Computed values

r2SCAN molecular dynamics predicts that the recoil ejection of HfF from the surface of rearranged form of bare monoclinic HfO2(001), then modified (O replaced by 2 F: 11.4 per nm²) (kick along the outward normal to the group HfF as a whole with ligands that it shared with its neighbours, which has 2 Hf-O, 4 Hf-F and 1 F-Hf bonds to the surface and whose Hf lies 1.22 Å below the highest atom, 1.06 nm² cell at 0 K, one trajectory after a recoil of 20.23 eV, the departing fragment being the kicked atoms with any ligands that hung on them, less any that have broken away) (remark: may be off, as the trajectory didn't conserve energy well) has a Δz of the departing fragment at 349.18 fs of 6.51 Å and a Δz of the departing fragment at 391.96 fs of 7.01 Å. rev-vdW-DF2 predicts that the reaction N2H4* → NH2NH* + H* on Ru(10-15) precovered with 1.2 dmbd per nm² (1.69 nm² cell, dmbd: 2,3-dimethylbutadiene) (remark: this method missed its lab check on clean surfaces' barriers; the clean surface's cell may differ in width) has a ΔEa,app (covered − clean), with gas-phase reference states of 0.11 eV.